Computed values

crystal, space group, method, result
monoclinic Hf₃S₂Se₃Te, Cm, r2SCAN+D3(BJ), average distance between Hf and its 6 nearest neighbours 2.680 Å
monoclinic Hf₂SnSe₄Te₂, C2/m, rVV10, average distance between Hf and its 6 nearest neighbours 2.814 Å; average distance between Sn and its 6 nearest neighbours 2.831 Å
triclinic HfZrSSe₂Te, P1, r2SCAN+D3(BJ), average distance between Hf and its 6 nearest neighbours 2.691 Å
monoclinic HfZr₂N₄, Cm, DFT-r2SCAN, average distance between Hf and its 6 nearest neighbours 2.214 Å; average distance between Zr and its 6 nearest neighbours 2.231 Å
monoclinic Na₂HfZr₃N₆, Cm, DFT-r2SCAN, average distance between Hf and its 6 nearest neighbours 2.234 Å; average distance between Zr and its 6 nearest neighbours 2.249 Å
HfZrPt2S8, C2/m, r2SCAN+D3(BJ), average distance between Hf and its 6 nearest neighbours 2.529 Å; average distance between Zr and its 6 nearest neighbours 2.548 Å